Q: What does HSE06 ΔSCF on r2SCAN+rVV10 geometries give for a surface O atom (bonded to Si, and to Sb of the adsorbate; 0.4 Å below the adsorbate-free surface's top heavy atom) beside the adsorbed product of the step O-Sb(OEt)2* + Te(SiMe3)2 → O-Sb(OEt)(Te(SiMe3))* + SiMe3(OEt) (earlier: Sb(OEt)3 binds at O-H and loses OEt as EtOH) on silanol-terminated SiO2 (α-cristobalite, (101) face) with 4.9 single ≡Si–OH sites per nm² (θ = 0.61 nm⁻²) (remark: its lab check passed, but had no case like this; the product may have lower forms; less sure, as electrons probably drifted into a level that the hole pulls down)?
A: The core-level O 1s binding energy (from the vacuum level of the adsorbate-free surface, calibrated to one measured line) is 536.71 eV and the core-level O 1s binding-energy shift (relative to the substrate's own line) is -1.24 eV.